At the LDA level, cubic lead(II) titanate (relaxed from Pmmm) (remark: doubtful: it includes the strain energy of another functional's geometry) shows an energy relative to the P4mm structure of -9.83 meV/atom.

At the LDA level, cubic barium metatitanate (No. 221) shows an energy relative to the P4mm structure of 1.41 meV/atom.

According to PW91, tetrataenite (NiFe) (Cmmm symmetry prior to relaxation) (remark: doubtful: it includes the strain energy of another functional's geometry) has an energy relative to the P4mm structure of -25.08 meV/atom.

At the PBE+SOC level, cubic SrTiO3 (Pm-3m) shows an energy relative to the P4mm structure of 0.85 meV/atom.